Calculated properties

| Crystal | Space group | measured | Theory | Result |
|---|---|---|---|---|
| NiPd2Be2 | I4/mmm | - | PBE | density 8.60 g cm⁻³; energy above the convex hull of competing phases 20 meV per atom; atomization energy per atom 4.39 eV per atom; DOS at the Fermi level 0.34 per eV per atom |
| Bi2MgSe4 | I-4m2 | - | r2SCAN+rVV10 | density 6.71 g cm⁻³; energy above the convex hull of competing phases 140 meV per atom; atomization energy per atom 3.13 eV per atom |
| KNa3Cl4 | Pm-3m | - | r²SCAN | density 2.08 g cm⁻³; energy above the convex hull of competing phases 47 meV per atom |
| SrMg4Sb | Cmcm | - | PBEsol | density 3.28 g cm⁻³; DOS at the Fermi level 0.43 per eV per atom |
| NbNi6Sb | P-6m2 | - | r²SCAN | density 9.61 g cm⁻³; energy above the convex hull of competing phases 81 meV per atom; atomization energy per atom 4.74 eV per atom; DOS at the Fermi level 0.71 per eV per atom |
| Ba2LaAsO6 | Fm-3m | - | r²SCAN | density 6.52 g cm⁻³; energy above the convex hull of competing phases 78 meV per atom; atomization energy per atom 5.56 eV per atom |
| KHfF5 | Cmcm | - | r²SCAN | density 4.33 g cm⁻³; energy above the convex hull of competing phases 25 meV per atom; atomization energy per atom 5.50 eV per atom |
| Mg2TaN3 | C2/c | - | r²SCAN | density 7.29 g cm⁻³; energy above the convex hull of competing phases 13 meV per atom; atomization energy per atom 5.60 eV per atom |
| LiNbO3-type lithium osmate | - | - | r²SCAN | density 8.33 g cm⁻³; energy above the convex hull of competing phases -35 meV per atom; atomization energy per atom 5.16 eV per atom |
| BaPtGa | Pnma | - | PBE | density 8.33 g cm⁻³; energy above the convex hull of competing phases 11 meV per atom; atomization energy per atom 4.08 eV per atom; DOS at the Fermi level 0.62 per eV per atom |
| NaBaPtH5 | Imm2 | - | PBEsol | density 5.22 g cm⁻³ |
| Re2AlSi2 | I4/mmm | - | r²SCAN | density 11.35 g cm⁻³; energy above the convex hull of competing phases 44 meV per atom; atomization energy per atom 6.01 eV per atom; DOS at the Fermi level 0.60 per eV per atom |
| Rb2MgGeCl6 | R-3 | - | r2SCAN+rVV10 | density 3.02 g cm⁻³; energy above the convex hull of competing phases 39 meV per atom; atomization energy per atom 3.44 eV per atom |
| Rb3I2 | R-3m | - | rev-vdW-DF2 | density 2.92 g cm⁻³; energy above the convex hull of competing phases 41 meV per atom; DOS at the Fermi level 0.22 per eV per atom |
| β-sodium borohydride | P42/nmc | NaBH4 (Fm-3m): density = 1.07 g/cm³ | r2SCAN+rVV10 | density 1.20 g cm⁻³; energy above the convex hull of competing phases -85 meV per atom; atomization energy per atom 3.19 eV per atom |
| Ra2LaSbO6 | Fm-3m | - | r²SCAN | density 8.05 g cm⁻³; atomization energy per atom 5.46 eV per atom |